{"formula": "amorphous In-Zn oxide (In:Zn = 1:2)", "case": "Zn atom (neighbours O at 1.87, 1.91 and 1.93 Å; nearest metal Zn at 2.79 Å; 2.8 Å from the defect) at an O vacancy (charge +2; the missing O was bonded to 4 Zn; nearest metals Zn at 2.0 Å, Zn at 2.4 Å, Zn at 2.8 Å, Zn at 2.8 Å and Zn at 3.1 Å)", "xc": "DFT (r2SCAN)", "remark": "not checked against measurements; a learned potential made the glass; includes a lasting rearrangement of the glass; without the cell's charged background, about 0.2 eV higher per unit of positive charge; with the core hole its sign may differ", "initial-state Zn 1s binding-energy shift (relative to its element's mean in the defect-free film) [eV]": 0.99, "initial-state Zn 1s binding-energy shift (relative to the same atom without the defect) [eV]": 1.03}
{"formula": "amorphous In-Zn oxide (In:Zn = 1:1)", "case": "Zn atom (bonded to 4 O; 3.52 Å from the defect) at an O vacancy (charge +2; the missing O was bonded to 1 In and 2 Zn; nearest metals Zn at 2.1 Å, Zn at 2.1 Å, In at 2.5 Å, In at 3.4 Å and Zn at 3.5 Å)", "xc": "DFT (r2SCAN)", "remark": "not checked against measurements; a learned potential made the glass; without the cell's charged background, about 0.2 eV higher per unit of positive charge; with the core hole its sign may differ", "initial-state Zn 1s binding-energy shift (relative to its element's mean in the defect-free film) [eV]": -0.10, "initial-state Zn 1s binding-energy shift (relative to the same atom without the defect) [eV]": -0.28}
{"formula": "amorphous oxide of In and Zn in the atomic ratio 1:5", "case": "Zn atom (bonded to 4 O; 3.66 Å from the defect) at interstitial H (charge -1; as H on metal; nearest metals Zn at 1.6 Å, Zn at 1.7 Å, Zn at 2.9 Å, Zn at 3.2 Å and Zn at 3.2 Å)", "xc": "DFT (r2SCAN)", "remark": "not checked against measurements; a learned potential made the glass; usually not the lowest form at this charge; includes a lasting rearrangement of the glass; without the cell's charged background, about 0.2 eV higher per unit of positive charge; with the core hole its sign may differ", "initial-state Zn 1s binding-energy shift (relative to its element's mean in the defect-free film) [eV]": -0.05, "initial-state Zn 1s binding-energy shift (relative to the same atom without the defect) [eV]": -0.19}
{"formula": "amorphous Ga-Zn oxide (Ga:Zn = 1:1)", "case": "Zn atom (neighbours O at 1.89, 1.92, 2.06 and 2.48 Å; nearest metal Ga at 2.90 Å; 3.07 Å from the defect) at an O vacancy (charge +2; the missing O was bonded to 1 Ga and 3 Zn; nearest metals Ga at 2.2 Å, Zn at 2.7 Å, Zn at 2.8 Å, Zn at 2.8 Å and Zn at 3.1 Å)", "xc": "DFT (r2SCAN)", "remark": "not checked against measurements; a learned potential made the glass; includes a lasting rearrangement of the glass; without the cell's charged background, about 0.2 eV higher per unit of positive charge; with the core hole its sign may differ", "initial-state Zn 1s binding-energy shift (relative to its element's mean in the defect-free film) [eV]": 0.62, "initial-state Zn 1s binding-energy shift (relative to the same atom without the defect) [eV]": 0.59}
{"formula": "amorphous Ga-Zn oxide (Ga:Zn = 1:5)", "case": "Zn atom (bonded to 4 O; 3.79 Å from the defect) at an O vacancy (charge 0; the missing O was bonded to 1 Ga and 2 Zn; nearest metals Ga at 1.5 Å, Zn at 1.5 Å, Zn at 1.8 Å, Ga at 3.1 Å and Zn at 3.2 Å)", "xc": "DFT (r2SCAN)", "remark": "not checked against measurements; a learned potential made the glass; with the core hole its sign may differ", "initial-state Zn 1s binding-energy shift (relative to its element's mean in the defect-free film) [eV]": -0.07, "initial-state Zn 1s binding-energy shift (relative to the same atom without the defect) [eV]": -0.04}
{"formula": "amorphous oxide of Ga and Zn in the atomic ratio 1:2", "case": "Zn atom (with a share of the trapped electrons; neighbours O at 1.86 and 1.99 Å; nearest metal Ga at 2.37 Å; 1.39 Å from the defect) at an O vacancy (charge 0; the missing O was bonded to 1 Ga and 3 Zn; nearest metals Zn at 1.4 Å, Ga at 1.7 Å, Zn at 2.5 Å, Zn at 2.7 Å and Zn at 2.8 Å)", "xc": "DFT (r2SCAN)", "remark": "not checked against measurements; a learned potential made the glass; with the core hole its sign may differ", "initial-state Zn 1s binding-energy shift (relative to its element's mean in the defect-free film) [eV]": 0.98, "initial-state Zn 1s binding-energy shift (relative to the same atom without the defect) [eV]": 1.32}
{"formula": "amorphous In-Zn oxide (In:Zn = 1:3)", "case": "Zn atom (bonded to 4 O; 2.85 Å from the defect) at an O vacancy holding one H (charge +1; as H on metal; the missing O was bonded to 1 In and 3 Zn; nearest metals Zn at 1.8 Å, In at 2.1 Å, Zn at 2.5 Å, Zn at 2.6 Å and Zn at 2.9 Å)", "xc": "DFT (r2SCAN)", "remark": "not checked against measurements; a learned potential made the glass; without the cell's charged background, about 0.2 eV higher per unit of positive charge; with the core hole its sign may differ", "initial-state Zn 1s binding-energy shift (relative to its element's mean in the defect-free film) [eV]": 0.52, "initial-state Zn 1s binding-energy shift (relative to the same atom without the defect) [eV]": 0.13}
{"formula": "amorphous In-Ga-Zn oxide (In:Ga:Zn = 2:1:3)", "case": "Zn atom (bonded to 4 O; 2.55 Å from the defect) (the lower in shift of 2 such) at interstitial H (charge -1; as a hydroxyl; nearest metals Zn at 2.6 Å, Zn at 2.6 Å, In at 2.6 Å, In at 2.8 Å and In at 2.8 Å)", "xc": "DFT (r2SCAN)", "remark": "not checked against measurements; a learned potential made the glass; it may ionize in a larger cell; metals trap two of the electrons, and in HSE06 such forms are almost never as stable as charge +1; includes a lasting rearrangement of the glass; without the cell's charged background, about 0.2 eV higher per unit of positive charge; with the core hole its sign may differ", "initial-state Zn 1s binding-energy shift (relative to its element's mean in the defect-free film) [eV]": -0.02, "initial-state Zn 1s binding-energy shift (relative to the same atom without the defect) [eV]": 0.05}
{"formula": "InGaZnO4 in the amorphous phase", "case": "Zn atom (bonded to 4 O; to 5 O without the defect; 2.50 Å from the defect) at an O vacancy with one H 4.2 Å away (charge -1; as H on metal; the missing O was bonded to 2 In, 1 Ga and 1 Zn; the metals nearest to the vacant site are In at 1.6 Å, In at 2.0 Å, Zn at 2.2 Å, Ga at 3.3 Å and Ga at 3.4 Å)", "xc": "DFT (r2SCAN)", "remark": "not checked against measurements; a learned potential made the glass; metals trap two of the electrons, and in HSE06 such forms are almost never as stable as charge +1; without the cell's charged background, about 0.2 eV higher per unit of positive charge; with the core hole its sign may differ", "initial-state Zn 1s binding-energy shift (relative to its element's mean in the defect-free film) [eV]": 0.06, "initial-state Zn 1s binding-energy shift (relative to the same atom without the defect) [eV]": 0.21}
{"formula": "amorphous mixed oxide of indium, gallium and zinc in the atomic proportions 5:1:6", "case": "Zn atom (bonded to 4 O; 3.63 Å from the defect) at an O vacancy (charge +2; the missing O was bonded to 2 In and 2 Zn; nearest metals In at 2.2 Å, Zn at 2.5 Å, Zn at 2.5 Å, Zn at 2.9 Å and Zn at 3.2 Å)", "xc": "DFT (r2SCAN)", "remark": "not checked against measurements; a learned potential made the glass; includes a lasting rearrangement of the glass; without the cell's charged background, about 0.2 eV higher per unit of positive charge; with the core hole its sign may differ", "initial-state Zn 1s binding-energy shift (relative to its element's mean in the defect-free film) [eV]": 0.31, "initial-state Zn 1s binding-energy shift (relative to the same atom without the defect) [eV]": 0.22}
{"formula": "amorphous oxide of Ga and Zn in the atomic ratio 2:1", "case": "Zn atom (bonded to 4 O; 3.70 Å from the defect) at an O vacancy (charge +2; the missing O was bonded to 2 Ga and 1 Zn; nearest metals Ga at 2.0 Å, Ga at 2.4 Å, Zn at 2.9 Å, Ga at 3.0 Å and Zn at 3.7 Å)", "xc": "DFT (r2SCAN)", "remark": "not checked against measurements; a learned potential made the glass; includes a lasting rearrangement of the glass; without the cell's charged background, about 0.2 eV higher per unit of positive charge; with the core hole its sign may differ", "initial-state Zn 1s binding-energy shift (relative to its element's mean in the defect-free film) [eV]": 0.34, "initial-state Zn 1s binding-energy shift (relative to the same atom without the defect) [eV]": 0.28}